Simulation summary

DD-RSH-CAM gives a neutral oxygen monovacancy (next to 2 In) in Ba2InO3Br [#129] (28-atom cell) a computed widest DOS gap near the Fermi level E_F of 2.507 eV and a computed energy gap between occupied and unoccupied states of 2.507 eV. GGA-PBEsol predicts that the (001) surface of CrCo2 [Cmcm] (3.9 Å film) (remark: doubtful) has an electronic DOS in a window of about ±0.2 eV centered on the Fermi energy of 1.220 states/eV per atom, a spin polarisation near the Fermi level of -12.32 % and a highest spin magnetic moment among all atomic sites of 1.012 Bohr magnetons. rMS-RPBEl gives Ti3VO8 [Immm] a highest spin magnetic moment among all atomic sites of 0.974 Bohr magnetons. r2SCAN meta-GGA predicts that LiAg3Hg2Si2Se8 [#1] (remark: doubtful: it includes the strain energy of another functional's geometry) has a formation enthalpy of -0.45 eV atom⁻¹. GAM gives Hf substituting for Zn in chalcopyrite ZnSnP2 [I-42d] (1 in 8) an energy of substitution of 1.51 eV. r2SCAN meta-GGA predicts that Hf substituting for Zr (site 1 of 2) in Zr3Ta4C7 [C2/m] (1 in 9) has an electronic DOS in a window of about ±0.4 eV centered on the Fermi energy of 0.251 states/eV per atom. GGA-PBEsol gives SrAu2SiSe4 [I222] a computed minimum direct energy gap of 0.775 eV. r2SCAN meta-GGA gives an arsenic substitutional on oxygen (site 1 of 2) in 9R-barium ruthenate [#166] (1 in 18) (remark: doubtful: this method may have relaxed the cell to another structure than the given one) an electronic DOS in a window of about ±0.4 eV centered on the Fermi energy of 0.580 states/eV per atom. HSE06 hybrid DFT predicts that the MgAuCu2 (100) surface [#139] (5.8 Å film) has a computed band gap E_g of 0.00 eV. GGA-PBEsol predicts that the CuAl3 (11-20) surface [#166] (4.2 Å film) has a work function φ of 4.41 eV. r2SCAN+rVV10 gives the ScCr2Ga4 (101) surface [#139] (11.8 Å film) (remark: doubtful: the cells may be in different spin or electronic states, so their differences needn't come from the stated change) a net magnetization of 0.87 μB per atom. MS-B86bl gives a neutral germanium monovacancy in Heusler LiNi2Ge (32-atom cell, from the pure elements) (remark: doubtful: it includes the strain energy of another functional's geometry) an E_form of 3.52 eV. PET-OMat-S (machine-learned potential) predicts that Ge2Si [C2] has an average volume per atom of 20.5 Å³ per atom. GGA-PBEsol gives the SnHgS2 (11-20) surface [#164] (10.9 Å film) a work function φ of 4.70 eV. r2SCAN meta-GGA predicts that Mg4RhNi [#123] has a formation enthalpy of -0.25 eV atom⁻¹. r2SCAN meta-GGA gives a 2D sheet of W2Mo3S9Se (remark: doubtful) an E_vac − E_CBM of 4.15 eV. rVV10 gives a silver substitutional on copper (site 2 of 2) in Cu2SnCl6 [#146] (1 in 8) a computed widest DOS gap near the Fermi level E_F of 2.176 eV and a computed energy gap between occupied and unoccupied states of 0.408 eV. r2SCAN+SOC gives the CaPtAl2 (11-20) surface [#160] (4.3 Å film) (remark: doubtful: it includes the strain energy of another functional's geometry) a surface energy σ of 1.20 J m-2. r2SCAN+rVV10 predicts that the CoNbGe2 (100) surface [#129] (12.9 Å film) has a surface energy σ of 2.21 J m-2. GGA-PBEsol gives a neutral gallium interstitial in GaAl2PSb2 [#156] (54-atom cell, from the pure elements) (remark: doubtful: it includes the strain energy of another functional's geometry) an E_form of 1.15 eV. PET-OMat-S (machine-learned potential) predicts that SnPb5S3Se3 [#8] has an average volume per atom of 28.3 Å³ per atom. r2SCAN meta-GGA gives In substituting for Sn (next to 2 Si and 2 Sn) in Sn2GeSi11 [P1] (1 in 4) an energy of substitution of -0.23 eV. PBEsol+DMFT predicts that a cobalt substitutional on magnesium (site 1 of 2) in magnesium orthovanadate [#64] (1 in 6) has a highest long-lived on-site d-electron moment in the paramagnetic (PM) phase of 2.805 Bohr magnetons and a largest instantaneous d-electron local moment of 2.848 Bohr magnetons. HSE06 hybrid DFT gives the platinum digermanide (110) surface [#58] (8.5 Å film) a computed band gap E_g of 0.00 eV. In the lab, bulk PtGe2 (Pnnm) shows a band gap of 0 eV (metallic, no gap).